Calculated properties

- H-terminated Si(100)-(2×1) with one H per dimer atom, reaction Si-H* + GaMe3 → Si-GaMe2* + CH4 (ligand exchange on a hydrogen-ended surface), 1.18 nm² cell: transition-state theory on r2SCAN+rVV10 (remark: not checked against measurements) log10 of the rate constant of crossing the barrier in s⁻¹ (from the adsorbed state, 300 °C) 3.4, log10 of the rate constant of crossing the barrier in s⁻¹ (from the adsorbed state, 400 °C) 4.7